HSE06 hybrid DFT predicts that C9H10NO12Pr [P-1] (remark: 4f levels left out) has a calculated E_gap of 4.5 eV.

HSE06 hybrid DFT predicts that CaYAuSn [F-43m] has a calculated E_gap of 0.0 eV.

r2SCAN meta-GGA gives AgGa2O2(PO4) [C2/c] a calculated E_gap of 2.6 eV.

HSE06 hybrid DFT gives Tl3CeSm2S6 [C2/m] (remark: 4f levels left out) a calculated E_gap of 2.3 eV.

r²SCAN+U+rVV10 gives Cu2U3O8(CO3)2(OH)2·4H2O [P-1] a calculated E_gap of 2.2 eV.

HSE06 hybrid DFT gives Ag3SeS [P-1] a calculated E_gap of 0.0 eV.

HSE06 hybrid DFT gives NiSb2F8·6H2O [P21/c] a calculated E_gap of 6.3 eV.

r2SCAN meta-GGA predicts that Y6Mg2ON [Fm-3m] has a calculated E_gap of 0.0 eV.